First-principles data

At the r2SCAN+rVV10 level, a surface Ir atom (bonded to 9 Ir, and to O of the adsorbate; 1.2 Å below the adsorbate-free surface's top heavy atom; one of 2 alike) beside intact adsorbed hexafluoroacetylacetone (enol) on Ir(111) surface with a 1/4 ML (2×2) oxygen overlayer in fcc hollow sites (surface coverage 0.98 nm⁻²) (remark: a bond of the surface opens) shows a shortest Ir-Ir bond distance of 2.68 Å, a length of the longest iridium–iridium bond of 2.76 Å and a length of the Ir-O bond to the adsorbed species of 2.14 Å.